When the reaction O-H* + Mo(cht)(CO)3 → O-Mo(CO)3(cht·H)* (Mo(cht)(CO)3 = tricarbonyl(cycloheptatriene)molybdenum) on amorphous HfO2 with 6.7 OH per nm² (1.19 nm² cell, gas at 10 Pa) is calculated with transition-state theory on rev-vdW-DF2//r2SCAN+rVV10 (remark: this method missed its lab check on sticking probabilities; a higher saddle may lie on the way; a lower path may exist; one patch of a glass that a learned potential made; with estimated vibrations), the log10 of the rate constant of the reaction from the adsorbed state in s⁻¹ (250 °C) is -3.5.